DFT results

r2SCAN+rVV10, from the optical spectrum predicts that In3Se4 in R-3m has a plasma energy of the free electrons of 3.38 eV.
r2SCAN, from the optical spectrum predicts that NiCaAs in P-6m2 has a plasma energy of the free electrons of 4.68 eV.
r2SCAN+rVV10, from the optical spectrum gives ZnTe in Cmcm a plasma energy of the free electrons of 3.86 eV.
r2SCAN, from the optical spectrum predicts that NbTaB4 in Immm (wavelength: 633, thickness: 10) has a plasma energy of the free electrons of 8.42 eV.
r2SCAN+rVV10, from the optical spectrum gives AuPtCs2 in P-3m1 a plasma energy of the free electrons of 3.59 eV.
r2SCAN, from the optical spectrum gives Mg3Au2 in P4/mbm a plasma energy of the free electrons of 6.85 eV.
r2SCAN, from the optical spectrum gives LiNbPd2 in Fm-3m a plasma energy of the free electrons of 4.59 eV.
r2SCAN, from the optical spectrum predicts that Cd2MgLi in I4/mmm has a plasma energy of the free electrons of 7.63 eV.